Relaxed structures from a DFT study of SiH3N(CH3)2 adsorbed on Si-terminated NiSi2(111) precovered with 8.7 Cl per nm²

They can include metastable forms and reference structures, such as a clean host or a free molecule. Learned potentials proposed many of the starting structures, and made any amorphous part.

A slab (C2Cl10H9NNi36Si73), relaxed in rev-vdW-DF2 with the first 54 atoms held:
131
Lattice="11.5344 0 0 -5.7672 9.9891 0 0 0 30" pbc="T T F"
Si 0 2.22 6
Si 3.845 2.22 6
Si 7.69 2.22 6
Si -1.922 5.55 6
Si 1.922 5.55 6
Si 5.767 5.55 6
Si -3.845 8.879 6
Si 0 8.879 6
Si 3.845 8.879 6
Ni 1.922 1.11 6.785
Ni 5.767 1.11 6.785
Ni 9.612 1.11 6.785
Ni 0 4.44 6.785
Ni 3.845 4.44 6.785
Ni 7.69 4.44 6.785
Ni -1.922 7.769 6.785
Ni 1.922 7.769 6.785
Ni 5.767 7.769 6.785
Si 0 0 7.57
Si 3.845 0 7.57
Si 7.69 0 7.57
Si -1.922 3.33 7.57
Si 1.922 3.33 7.57
Si 5.767 3.33 7.57
Si -3.845 6.659 7.57
Si 0 6.659 7.57
Si 3.845 6.659 7.57
Si 1.922 1.11 9.139
Si 5.767 1.11 9.139
Si 9.612 1.11 9.139
Si 0 4.44 9.139
Si 3.845 4.44 9.139
Si 7.69 4.44 9.139
Si -1.922 7.769 9.139
Si 1.922 7.769 9.139
Si 5.767 7.769 9.139
Ni 0 0 9.924
Ni 3.845 0 9.924
Ni 7.69 0 9.924
Ni -1.922 3.33 9.924
Ni 1.922 3.33 9.924
Ni 5.767 3.33 9.924
Ni -3.845 6.659 9.924
Ni 0 6.659 9.924
Ni 3.845 6.659 9.924
Si 0 2.22 10.709
Si 3.845 2.22 10.709
Si 7.69 2.22 10.709
Si -1.922 5.55 10.709
Si 1.922 5.55 10.709
Si 5.767 5.55 10.709
Si -3.845 8.879 10.709
Si 0 8.879 10.709
Si 3.845 8.879 10.709
Si -1.902 3.314 12.299
Si 1.955 3.311 12.315
Si 5.805 3.305 12.299
Si -3.815 6.642 12.299
Si 0.024 6.649 12.299
Si 3.87 6.64 12.289
Si -5.738 9.977 12.289
Si -1.882 9.969 12.299
Si 1.954 9.971 12.278
Ni 0.012 2.204 13.04
Ni 7.724 2.184 13.041
Ni -1.898 5.535 13.036
Ni 1.942 5.547 13.04
Ni 5.803 5.527 13.031
Ni -3.807 8.86 13.031
Ni 0.049 8.867 13.041
Ni 3.88 8.858 12.99
Ni 3.904 2.185 13.065
Si 1.942 1.093 13.789
Si 0.019 4.428 13.836
Si 3.869 4.431 13.789
Si 7.722 4.399 13.828
Si -1.871 7.761 13.828
Si 5.795 7.753 13.827
Si 5.824 1.077 13.925
Si 9.633 1.076 13.892
Si 1.962 7.768 13.892
Si 3.915 8.838 15.357
Si -0.015 2.195 15.518
Si 3.847 2.218 15.53
Si 7.731 2.153 15.494
Si -1.9 5.536 15.525
Si 5.798 5.543 15.486
Si 1.937 5.574 15.518
Si -3.824 8.855 15.486
Si 0.078 8.876 15.494
Ni 1.916 1.102 16.02
Ni 3.848 4.449 16.02
Ni 0.016 4.43 16.084
Ni 7.724 4.404 16.066
Ni -1.874 7.756 16.066
Ni 5.8 7.75 16.092
Ni 9.636 1.01 16.181
Ni 5.732 1.13 16.203
Ni 2.02 7.798 16.181
Si 1.931 3.324 16.923
Si 5.761 3.42 16.922
Si -2.004 9.949 16.921
Si 9.631 3.282 16.995
Si -3.811 6.64 16.971
Si 3.904 6.627 17.003
Si 0.05 6.667 16.995
Si -5.709 9.953 17.003
Si 2.589 9.604 17.585
Cl 6.59 0.634 18.27
Cl 0.4 0.133 19.038
Cl 1.984 3.294 18.993
Cl 5.724 3.528 18.993
Cl 3.929 6.245 19.038
Cl -3.768 6.615 19.045
Cl -2.116 9.926 18.992
Cl 9.603 3.284 19.075
Cl 0.034 6.69 19.075
Cl 3.175 9.265 19.563
H 7.553 1.505 21.088
H 0.542 9.34 21.086
H 3.003 1.269 21.768
H 6.791 2.937 21.828
H 4.239 3.408 21.767
H -1.079 9.283 21.826
N 5.613 1.188 21.856
C 6.907 1.847 21.915
C -0.078 9.727 21.914
Si 4.163 2.026 22.318
H 7.439 1.63 22.864
H 0.376 9.375 22.863
H 3.986 2.129 23.807

A slab (C2Cl10H9NNi36Si73), relaxed in rev-vdW-DF2 with the first 54 atoms held:
131
Lattice="11.5344 0 0 -5.7672 9.9891 0 0 0 30" pbc="T T F"
Si 0 2.22 6
Si 3.845 2.22 6
Si 7.69 2.22 6
Si -1.922 5.55 6
Si 1.922 5.55 6
Si 5.767 5.55 6
Si -3.845 8.879 6
Si 0 8.879 6
Si 3.845 8.879 6
Ni 1.922 1.11 6.785
Ni 5.767 1.11 6.785
Ni 9.612 1.11 6.785
Ni 0 4.44 6.785
Ni 3.845 4.44 6.785
Ni 7.69 4.44 6.785
Ni -1.922 7.769 6.785
Ni 1.922 7.769 6.785
Ni 5.767 7.769 6.785
Si 0 0 7.57
Si 3.845 0 7.57
Si 7.69 0 7.57
Si -1.922 3.33 7.57
Si 1.922 3.33 7.57
Si 5.767 3.33 7.57
Si -3.845 6.659 7.57
Si 0 6.659 7.57
Si 3.845 6.659 7.57
Si 1.922 1.11 9.139
Si 5.767 1.11 9.139
Si 9.612 1.11 9.139
Si 0 4.44 9.139
Si 3.845 4.44 9.139
Si 7.69 4.44 9.139
Si -1.922 7.769 9.139
Si 1.922 7.769 9.139
Si 5.767 7.769 9.139
Ni 0 0 9.924
Ni 3.845 0 9.924
Ni 7.69 0 9.924
Ni -1.922 3.33 9.924
Ni 1.922 3.33 9.924
Ni 5.767 3.33 9.924
Ni -3.845 6.659 9.924
Ni 0 6.659 9.924
Ni 3.845 6.659 9.924
Si 0 2.22 10.709
Si 3.845 2.22 10.709
Si 7.69 2.22 10.709
Si -1.922 5.55 10.709
Si 1.922 5.55 10.709
Si 5.767 5.55 10.709
Si -3.845 8.879 10.709
Si 0 8.879 10.709
Si 3.845 8.879 10.709
Si -1.893 3.307 12.292
Si 1.948 3.311 12.316
Si 5.787 3.307 12.292
Si -3.821 6.642 12.3
Si 0.03 6.654 12.297
Si 3.868 6.651 12.294
Si -5.744 9.961 12.299
Si -1.894 9.962 12.301
Si 1.947 9.975 12.278
Ni 0.017 2.183 13.044
Ni 3.88 2.182 13.045
Ni 7.716 2.205 12.991
Ni -1.893 5.536 13.033
Ni 5.791 5.535 13.031
Ni -3.818 8.849 13.035
Ni 0.043 8.869 13.042
Ni 3.857 8.867 13.034
Ni 1.949 5.56 13.06
Si 1.949 1.075 13.834
Si 0.023 4.412 13.784
Si 3.875 4.411 13.791
Si 7.715 4.414 13.821
Si -1.877 7.764 13.825
Si 5.772 7.762 13.827
Si 5.814 1.086 13.892
Si 9.621 1.083 13.885
Si 1.953 7.772 13.925
Si 7.731 2.21 15.362
Si 0.016 2.124 15.523
Si 3.919 2.124 15.529
Si -1.887 5.488 15.488
Si 1.972 5.463 15.525
Si 5.82 5.488 15.485
Si -3.801 8.81 15.522
Si 0.082 8.858 15.495
Si 3.85 8.855 15.485
Ni 0.04 4.345 16.015
Ni 3.901 4.343 16.023
Ni 1.967 1.03 16.081
Ni 7.732 4.385 16.082
Ni -1.863 7.724 16.062
Ni 5.795 7.723 16.063
Ni 5.889 1.084 16.183
Ni 9.582 1.081 16.173
Ni 1.971 7.63 16.205
Si 1.969 3.244 16.912
Si -0.027 6.52 16.919
Si 3.969 6.514 16.935
Si -1.885 3.299 16.972
Si 5.816 3.305 16.999
Si -3.804 6.608 16.962
Si -1.849 9.934 16.994
Si 5.779 9.932 16.993
Si 7.74 0.674 17.587
Cl 1.972 8.624 18.264
Cl 1.975 3.285 18.987
Cl -1.57 3.539 19.002
Cl 5.527 3.518 19.038
Cl -0.112 6.438 18.994
Cl 4.044 6.428 19.01
Cl -3.796 6.652 19.035
Cl -1.841 9.911 19.073
Cl 5.769 9.914 19.074
Cl 7.757 1.335 19.567
H 0.044 2.171 21.368
H 0.977 4.442 21.453
H 7.989 3.666 21.766
H 9.906 1.893 21.913
H -2.559 5.93 21.882
C -0.707 2.454 22.126
N -0.958 3.885 22.073
H -0.009 5.764 22.129
C 0.235 4.697 22.23
Si -2.53 4.54 22.417
H -0.324 2.136 23.116
H 0.717 4.544 23.217
H 8.697 4.601 23.886

A slab (C2Cl10H9NNi36Si73), relaxed in rev-vdW-DF2 with the first 54 atoms held:
131
Lattice="11.5344 0 0 -5.7672 9.9891 0 0 0 30" pbc="T T F"
Si 0 2.22 6
Si 3.845 2.22 6
Si 7.69 2.22 6
Si -1.922 5.55 6
Si 1.922 5.55 6
Si 5.767 5.55 6
Si -3.845 8.879 6
Si 0 8.879 6
Si 3.845 8.879 6
Ni 1.922 1.11 6.785
Ni 5.767 1.11 6.785
Ni 9.612 1.11 6.785
Ni 0 4.44 6.785
Ni 3.845 4.44 6.785
Ni 7.69 4.44 6.785
Ni -1.922 7.769 6.785
Ni 1.922 7.769 6.785
Ni 5.767 7.769 6.785
Si 0 0 7.57
Si 3.845 0 7.57
Si 7.69 0 7.57
Si -1.922 3.33 7.57
Si 1.922 3.33 7.57
Si 5.767 3.33 7.57
Si -3.845 6.659 7.57
Si 0 6.659 7.57
Si 3.845 6.659 7.57
Si 1.922 1.11 9.139
Si 5.767 1.11 9.139
Si 9.612 1.11 9.139
Si 0 4.44 9.139
Si 3.845 4.44 9.139
Si 7.69 4.44 9.139
Si -1.922 7.769 9.139
Si 1.922 7.769 9.139
Si 5.767 7.769 9.139
Ni 0 0 9.924
Ni 3.845 0 9.924
Ni 7.69 0 9.924
Ni -1.922 3.33 9.924
Ni 1.922 3.33 9.924
Ni 5.767 3.33 9.924
Ni -3.845 6.659 9.924
Ni 0 6.659 9.924
Ni 3.845 6.659 9.924
Si 0 2.22 10.709
Si 3.845 2.22 10.709
Si 7.69 2.22 10.709
Si -1.922 5.55 10.709
Si 1.922 5.55 10.709
Si 5.767 5.55 10.709
Si -3.845 8.879 10.709
Si 0 8.879 10.709
Si 3.845 8.879 10.709
Si -1.899 3.315 12.278
Si 1.941 3.314 12.295
Si 5.797 3.324 12.292
Si -3.808 6.649 12.3
Si 0.019 6.637 12.297
Si 3.874 6.648 12.315
Si -5.732 9.982 12.299
Si -1.896 9.976 12.3
Si 1.957 9.974 12.292
Ni 0.015 2.215 13.037
Ni 3.87 2.206 13.033
Ni 7.714 2.204 12.99
Ni -1.895 5.518 13.04
Ni 5.818 5.539 13.044
Ni -3.806 8.87 13.035
Ni 0.026 8.861 13.033
Ni 3.885 8.883 13.045
Ni 1.927 5.522 13.06
Si 1.931 1.107 13.821
Si 5.804 1.099 13.828
Si 3.885 4.429 13.786
Si -1.895 7.732 13.827
Si 1.957 7.765 13.788
Si 5.809 7.764 13.835
Si 9.637 1.115 13.89
Si 0.011 4.414 13.92
Si 7.733 4.41 13.891
Si 7.718 2.188 15.362
Si 0.022 2.227 15.487
Si 3.926 2.204 15.485
Si -1.867 5.49 15.491
Si 5.886 5.534 15.527
Si 2.021 5.556 15.523
Si -3.764 8.871 15.522
Si 0.071 8.88 15.49
Si 3.934 8.915 15.526
Ni 3.957 4.441 16.016
Ni 2.023 7.787 16.02
Ni 1.977 1.103 16.055
Ni 5.838 1.099 16.092
Ni -1.853 7.74 16.065
Ni 5.857 7.769 16.082
Ni 9.619 1.15 16.18
Ni 7.769 4.347 16.182
Ni 0.14 4.471 16.196
Si 2.104 3.297 16.905
Si 3.939 6.663 16.917
Si 0.108 6.755 16.923
Si 0.054 0.017 16.99
Si 5.812 3.301 16.999
Si -3.761 6.622 16.996
Si -1.857 9.977 16.964
Si 1.967 9.971 16.996
Si 9.048 2.953 17.591
Cl -0.72 3.979 18.255
Cl 2.208 3.265 18.977
Cl 5.474 3.459 19.04
Cl 3.89 6.635 18.989
Cl 0.147 6.865 18.998
Cl 1.941 9.597 19.032
Cl -1.903 9.951 19.04
Cl 0.077 0.04 19.069
Cl -3.738 6.623 19.074
Cl 8.485 2.631 19.576
H -0.066 4.633 21.444
H -0.089 2.16 21.489
H 3.788 2.151 21.518
H 3.805 4.582 21.473
H 2.325 5.482 21.893
H 2.295 1.286 21.963
N 2.154 3.387 22.004
Si 0.42 3.403 22.132
C 2.915 2.164 22.193
C 2.933 4.603 22.151
H 3.291 2.063 23.231
H 3.314 4.733 23.184
H -0.071 3.436 23.551

A slab (C2Cl10H9NNi36Si73), relaxed in rev-vdW-DF2 with the first 54 atoms held:
131
Lattice="11.5344 0 0 -5.7672 9.9891 0 0 0 30" pbc="T T F"
Si 0 2.22 6
Si 3.845 2.22 6
Si 7.69 2.22 6
Si -1.922 5.55 6
Si 1.922 5.55 6
Si 5.767 5.55 6
Si -3.845 8.879 6
Si 0 8.879 6
Si 3.845 8.879 6
Ni 1.922 1.11 6.785
Ni 5.767 1.11 6.785
Ni 9.612 1.11 6.785
Ni 0 4.44 6.785
Ni 3.845 4.44 6.785
Ni 7.69 4.44 6.785
Ni -1.922 7.769 6.785
Ni 1.922 7.769 6.785
Ni 5.767 7.769 6.785
Si 0 0 7.57
Si 3.845 0 7.57
Si 7.69 0 7.57
Si -1.922 3.33 7.57
Si 1.922 3.33 7.57
Si 5.767 3.33 7.57
Si -3.845 6.659 7.57
Si 0 6.659 7.57
Si 3.845 6.659 7.57
Si 1.922 1.11 9.139
Si 5.767 1.11 9.139
Si 9.612 1.11 9.139
Si 0 4.44 9.139
Si 3.845 4.44 9.139
Si 7.69 4.44 9.139
Si -1.922 7.769 9.139
Si 1.922 7.769 9.139
Si 5.767 7.769 9.139
Ni 0 0 9.924
Ni 3.845 0 9.924
Ni 7.69 0 9.924
Ni -1.922 3.33 9.924
Ni 1.922 3.33 9.924
Ni 5.767 3.33 9.924
Ni -3.845 6.659 9.924
Ni 0 6.659 9.924
Ni 3.845 6.659 9.924
Si 0 2.22 10.709
Si 3.845 2.22 10.709
Si 7.69 2.22 10.709
Si -1.922 5.55 10.709
Si 1.922 5.55 10.709
Si 5.767 5.55 10.709
Si -3.845 8.879 10.709
Si 0 8.879 10.709
Si 3.845 8.879 10.709
Si -1.893 3.307 12.292
Si 1.948 3.311 12.316
Si 5.787 3.307 12.291
Si -3.821 6.642 12.3
Si 0.029 6.653 12.297
Si 3.867 6.65 12.295
Si -5.744 9.961 12.299
Si -1.894 9.962 12.301
Si 1.946 9.976 12.278
Ni 0.017 2.183 13.044
Ni 3.882 2.182 13.043
Ni 7.715 2.207 12.989
Ni -1.894 5.535 13.033
Ni 5.791 5.534 13.032
Ni -3.818 8.85 13.037
Ni 0.042 8.869 13.042
Ni 3.856 8.868 13.037
Ni 1.948 5.559 13.06
Si 1.95 1.077 13.829
Si 0.022 4.412 13.789
Si 3.875 4.41 13.791
Si 7.715 4.413 13.827
Si -1.876 7.762 13.826
Si 5.772 7.761 13.819
Si 5.815 1.087 13.891
Si 9.618 1.086 13.884
Si 1.951 7.77 13.925
Si 7.729 2.212 15.359
Si 0.015 2.126 15.522
Si 3.921 2.125 15.526
Si -1.888 5.487 15.49
Si 1.968 5.46 15.526
Si 5.82 5.484 15.486
Si -3.799 8.81 15.521
Si 0.082 8.857 15.495
Si 3.848 8.856 15.486
Ni 0.036 4.344 16.021
Ni 3.899 4.342 16.023
Ni 1.97 1.033 16.075
Ni 7.733 4.385 16.091
Ni -1.862 7.723 16.064
Ni 5.796 7.72 16.054
Ni 5.889 1.085 16.182
Ni 9.578 1.086 16.171
Ni 1.97 7.63 16.205
Si 1.966 3.244 16.919
Si -0.028 6.517 16.925
Si 3.968 6.514 16.927
Si -1.885 3.3 16.989
Si 5.815 3.303 17.002
Si -3.803 6.609 16.965
Si -1.847 9.934 16.989
Si 5.779 9.933 16.962
Si 7.738 0.674 17.589
Cl 1.975 8.622 18.264
Cl 1.964 3.292 18.995
Cl -1.579 3.519 19.027
Cl 5.51 3.511 19.04
Cl -0.111 6.436 19
Cl 4.059 6.437 19
Cl -3.809 6.668 19.039
Cl 5.774 9.909 19.039
Cl -1.838 9.911 19.07
Cl 7.739 1.326 19.575
H 1.978 0.873 21.372
H -0.076 2.163 21.365
H 3.635 8.883 21.629
H 5.735 7.58 21.731
H 9.944 1.418 21.935
N 0.106 0.175 22.034
H -3.803 9.177 21.953
C 1.554 0.192 22.132
C -0.51 1.487 22.123
Si 4.954 8.714 22.302
H 1.901 0.54 23.125
H -0.356 1.952 23.117
H 4.705 8.43 23.755

A slab (Cl10Ni36Si72), relaxed in rev-vdW-DF2 with the first 54 atoms held:
118
Lattice="11.5344 0 0 -5.7672 9.9891 0 0 0 30" pbc="T T F"
Si 0 2.22 6
Si 3.845 2.22 6
Si 7.69 2.22 6
Si -1.922 5.55 6
Si 1.922 5.55 6
Si 5.767 5.55 6
Si -3.845 8.879 6
Si 0 8.879 6
Si 3.845 8.879 6
Ni 1.922 1.11 6.785
Ni 5.767 1.11 6.785
Ni 9.612 1.11 6.785
Ni 0 4.44 6.785
Ni 3.845 4.44 6.785
Ni 7.69 4.44 6.785
Ni -1.922 7.769 6.785
Ni 1.922 7.769 6.785
Ni 5.767 7.769 6.785
Si 0 0 7.57
Si 3.845 0 7.57
Si 7.69 0 7.57
Si -1.922 3.33 7.57
Si 1.922 3.33 7.57
Si 5.767 3.33 7.57
Si -3.845 6.659 7.57
Si 0 6.659 7.57
Si 3.845 6.659 7.57
Si 1.922 1.11 9.139
Si 5.767 1.11 9.139
Si 9.612 1.11 9.139
Si 0 4.44 9.139
Si 3.845 4.44 9.139
Si 7.69 4.44 9.139
Si -1.922 7.769 9.139
Si 1.922 7.769 9.139
Si 5.767 7.769 9.139
Ni 0 0 9.924
Ni 3.845 0 9.924
Ni 7.69 0 9.924
Ni -1.922 3.33 9.924
Ni 1.922 3.33 9.924
Ni 5.767 3.33 9.924
Ni -3.845 6.659 9.924
Ni 0 6.659 9.924
Ni 3.845 6.659 9.924
Si 0 2.22 10.709
Si 3.845 2.22 10.709
Si 7.69 2.22 10.709
Si -1.922 5.55 10.709
Si 1.922 5.55 10.709
Si 5.767 5.55 10.709
Si -3.845 8.879 10.709
Si 0 8.879 10.709
Si 3.845 8.879 10.709
Si -1.902 3.314 12.3
Si 1.955 3.311 12.315
Si 5.805 3.304 12.299
Si -3.816 6.642 12.3
Si 0.024 6.649 12.3
Si 3.87 6.64 12.29
Si -5.738 9.977 12.29
Si -1.882 9.969 12.299
Si 1.954 9.971 12.278
Ni 0.012 2.203 13.041
Ni 7.723 2.183 13.04
Ni -1.899 5.536 13.038
Ni 1.943 5.547 13.041
Ni 5.802 5.526 13.03
Ni -3.807 8.86 13.03
Ni 0.048 8.868 13.04
Ni 3.88 8.858 12.989
Ni 3.904 2.186 13.065
Si 1.943 1.093 13.791
Si 0.019 4.428 13.832
Si 3.87 4.43 13.791
Si 7.721 4.398 13.827
Si -1.871 7.763 13.827
Si 5.794 7.753 13.824
Si 5.822 1.078 13.928
Si 9.633 1.076 13.891
Si 1.962 7.768 13.891
Si 3.915 8.838 15.357
Si -0.014 2.194 15.519
Si 3.848 2.218 15.531
Si 7.73 2.152 15.494
Si -1.901 5.537 15.53
Si 5.797 5.541 15.486
Si 1.938 5.574 15.519
Si -3.823 8.857 15.486
Si 0.078 8.877 15.494
Ni 1.917 1.102 16.022
Ni 3.849 4.448 16.022
Ni 0.016 4.43 16.078
Ni 7.723 4.402 16.064
Ni -1.874 7.759 16.064
Ni 5.8 7.75 16.086
Ni 9.636 1.009 16.178
Ni 5.73 1.131 16.206
Ni 2.021 7.799 16.178
Si 1.931 3.325 16.922
Si 5.759 3.421 16.933
Si -2.006 9.95 16.933
Si 9.631 3.281 16.99
Si -3.812 6.64 16.968
Si 3.905 6.629 17
Si 0.052 6.667 16.99
Si -5.711 9.951 17
Si 2.593 9.601 17.595
Cl 6.591 0.633 18.263
Cl 0.396 0.118 19.033
Cl 1.975 3.299 18.989
Cl 5.733 3.529 19.004
Cl 3.941 6.257 19.033
Cl -3.767 6.614 19.037
Cl -2.113 9.917 19.004
Cl 9.61 3.289 19.064
Cl 0.034 6.681 19.064
Cl 3.162 9.273 19.569
